DFT results

Ti2MnFe(110) surface (space group Fm-3m), 6.2 Å thick by GGA-PBEsol → calculated energy band gap 0.0 eV
Cs2ZnSnTe4 (space group I-42m) by GGA-PBEsol → mean atomic volume 37 Å3/atom